First-principles data

SevenNet-l3i5 (machine-learned potential) run on hexagonal RhMnGe (space group P-62m, No. 189), -3% uniaxial strain along [1-100], other dimensions held finished: E_strained − E_unstrained = 9.614 meV/atom, tension-positive uniaxial stress = -6.932 GPa
PET-OMAD-S+D3(BJ) (machine-learned potential) run on tetragonal Sn3Sr2BaO9 (space group P4/mmm, No. 123), -1.6% biaxial strain in the (001) plane finished: E_strained − E_unstrained = 7.868 meV/atom, direction-averaged in-plane stress σip (positive for tension) = -6.115 GPa
DFT (PBE) run on orthorhombic Bi2ZnBa2 (space group Ibam, No. 72), +1.5% biaxial strain in the (010) plane finished: E_strained − E_unstrained = 3.282 meV/atom, direction-averaged in-plane stress σip (positive for tension) = 0.892 GPa
r2SCAN meta-GGA run on orthorhombic Ti3SrBa2O9 (space group Pmm2, No. 25), -0.5% uniaxial strain along [100] finished: E_strained − E_unstrained = 0.270 meV/atom, tension-positive uniaxial stress = -1.255 GPa